Calculated properties

crystal; system; theory; remark; result
V_O + S near the interface of a-Al2O3 on a-InGaZnO4; within non-crystalline InGaZnO4, 0.7 Å from interface no. 2; HSE06; "one site in one model; shallow levels aren't counted; the passivant doesn't stay bonded at the defect; includes a wider rearrangement of the stack; a more oxidized form may be more stable; its depth differs with its charge"; thermodynamically stable charge state with E_F at the valence band maximum of amorphous InGaZnO4 6 e
In_Si near the a-SiO2/a-InGaZnO4 interface (model 2); z = 5.7 Å into a-SiO2 (z = 0 at interface 1), bonding neighbors: 4 O; HISS; "one site in one model; shallow levels aren't counted"; "thermodynamically stable charge state with E_F at the valence band maximum of amorphous InGaZnO4 1 e; equilibrium charge state at E_F = E_C in a-InGaZnO4 -1 e"